Computed values

r²SCAN+rVV10 predicts that Sn3SeS2(013) surface in Pnma has a surface energy σ of 0.39 J m⁻².

r²SCAN+rVV10 gives the (12-30) surface of LiGaGe6 in P61 a surface energy σ of 0.94 J m⁻².

r²SCAN predicts that CaZnAlSbO6(101) surface in P42/n has a surface energy σ of 1.66 J m⁻².

r²SCAN predicts that the (-111) surface of CuNi3O7 in P-1 has a surface energy σ of 0.90 J m⁻².

r²SCAN predicts that NdZn2Ge2(116) surface in I4/mmm has a surface energy σ of 0.67 J m⁻².

r²SCAN gives ScMnCo4Al2(110) surface in I41/amd a surface energy σ of 2.17 J m⁻².

r²SCAN predicts that the (321) surface of Ta6PtAl in Pm-3 has a surface energy σ of 2.67 J m⁻².

r²SCAN+rVV10 predicts that PbSn2S5(001) surface in Pnma has a surface energy σ of 0.27 J m⁻².

r²SCAN gives Ni2FeO4(100) surface in Fd-3m a surface energy σ of 1.32 J m⁻².

r²SCAN predicts that the (112) surface of InNbO2F in P4/mmm has a surface energy σ of 0.16 J m⁻².

r²SCAN predicts that Ag2CdGeS4(210) surface in Pna21 has a surface energy σ of 0.28 J m⁻².

r²SCAN+rVV10 predicts that Be2SiTe4(211) surface in I-4 (remark: may be polar) has a surface energy σ of 0.65 J m⁻².